DFT results

According to r2SCANh, Ti3GeO8 (P2/m, monoclinic) has a theoretical band gap of 2.9 eV.